formula  space group  system  method  remark  result
Ba2Li6In  P-3m1  +1.5% uniaxial strain along [0001]  PBEsol  doubtful: the k-mesh, or the interpolation on it, may be too coarse  DOS within ~0.2 eV of E_F 0.588 states/eV per atom; elastic strain energy 0.056 meV atom⁻¹; uniaxial normal stress (compression negative) 0.224 GPa
W3Ru2  R-3m  -  LDA (VWN)  -  DOS within ~0.2 eV of E_F 0.720 states/eV per atom
MoNi5  P-62m  pressurized to 15 GPa  r2SCAN  -  DOS within ~0.2 eV of E_F 1.033 states/eV per atom
HfZrTaO6  I4mm  -  MS-B86bl  -  DOS within ~0.2 eV of E_F 0.537 states/eV per atom
FeCo3Pt2Ni2  P-4m2  pressurized to 4 GPa  r2SCAN  -  DOS within ~0.2 eV of E_F 0.627 states/eV per atom; spin polarisation in the vicinity of the Fermi level -58.97 %; largest local spin magnetic moment μ_spin 3.220 μ_B
Ni5GaP  P4/mmm  +1.6% biaxial strain in the (100) plane, other dimensions held  LDA  -  DOS within ~0.2 eV of E_F 0.182 states/eV per atom; elastic strain energy 8.766 meV atom⁻¹; average of the two in-plane principal stresses (tension taken as positive) 7.729 GPa
La3Al4Ge2  C2/m  -  LDA (VWN)  -  DOS within ~0.2 eV of E_F 0.395 states/eV per atom
Y4Co2InGa3  Cm  -  TM  -  DOS within ~0.2 eV of E_F 0.855 states/eV per atom
CaNi2Sb2  I4/mmm  -  r2SCAN-L  -  DOS within ~0.2 eV of E_F 0.491 states/eV per atom
ScIr2Hf  Fm-3m  -  LDA (VWN)  -  DOS within ~0.2 eV of E_F 0.780 states/eV per atom; mean Fermi speed 4.850 10⁵ m/s
MnCo4Ni  P2/m  -  N12  -  DOS within ~0.2 eV of E_F 1.170 states/eV per atom; spin polarisation in the vicinity of the Fermi level -46.69 %; largest local spin magnetic moment μ_spin 2.968 μ_B
CoNiGe2Si2  R3m  pressurized to 2.5 GPa  rMS-RPBEl  -  DOS within ~0.2 eV of E_F 0.192 states/eV per atom
Cr3Al4  I4/mmm  -  PBEsol  -  DOS within ~0.2 eV of E_F 0.485 states/eV per atom; spin polarisation in the vicinity of the Fermi level -15.06 %; largest local spin magnetic moment μ_spin 1.843 μ_B
PdCo2Sn4  C2/m  +1.6% (100) biaxial strain  HSE06  -  DOS within ~0.2 eV of E_F 0.377 states/eV per atom
Ti2Pt3Ni3  Pmmm  uniaxial [010] strain of +1%  LDA  doubtful: the average over energy may be far from the value at the Fermi level itself, and can even change the other way  DOS within ~0.2 eV of E_F 0.353 states/eV per atom
YLuIn2Al4  P4/mmm  -  r2SCAN+SOC  -  DOS within ~0.2 eV of E_F 0.343 states/eV per atom